Q: What does r²SCAN give for CaCdSn3O8 (Cm)?
A: The ⟨d⟩ from the Cd site to its 6 NNs is 2.379 Å.